With LDA, we obtain for C49 TiSi₂ (Cmcm, orthorhombic) (+1.5% strain applied along the [001] axis) a density of states within about 0.2 eV of the Fermi level of 0.263 states/eV per atom, an energy relative to the unstrained cell of 2.665 meV/atom and a uniaxial stress, positive in tension of 4.123 GPa.
Calculations on rhombohedral copper aluminum tin oxide (CuAlSn₂O₆) (R3, rhombohedral) (under 8 GPa pressure) with LDA yield a density of states within about 0.2 eV of the Fermi level of 0.674 states/eV per atom.